Computed values

[a mean-field microkinetic model on r²SCAN+rVV10//rev-vdW-DF2 (worse than guessing on published processes)] thermal ALD of Ru on Ru(0001) from Ru(CH2CHCH2)2(cod), then O2, then NH3, doses: 10 Pa for 2 s then 100 Pa for 10 s then 100 Pa for 10 s, with 5 s purges, cod: 1,5-cyclooctadiene (remark: this model missed its lab check; the model has no sink for the precursor's carbon, so any that stays limits growth; no growth of Ru, with solid C favoured; that may be false, as this functional puts deposition too far uphill): net Ru GPC at 300 °C = 0.00 atoms/nm², net Ru GPC at 400 °C = 0.00 atoms/nm²